Simulation summary

Calculations on a random mixed crystal of InSb0.756P0.244 in F-43m with r2SCAN+rVV10 yield a mean nearest neighbour distances (In–P) of 2.60 Å and a mean nearest neighbour distances (In–Sb) of 2.81 Å.

Calculations on a random alloy of Ti0.25Mg0.75B2 in P6/mmm with r2SCAN yield a mean nearest neighbour distances (Ti–B) of 2.43 Å and a mean nearest neighbour distances (Mg–B) of 2.47 Å.

Calculations on a random mixed crystal of Cu0.2Ag1.8ZnSnS4 in I-42m with r2SCAN yield a mean nearest neighbour distances (Ag–S) of 2.54 Å and a mean nearest neighbour distances (Cu–S) of 2.33 Å.

With r2SCAN+rVV10, we obtain for a random mixed crystal of MgS0.244Se0.756 in F-43m a mean nearest neighbour distances (Mg–Se) of 2.56 Å and a mean nearest neighbour distances (Mg–S) of 2.47 Å.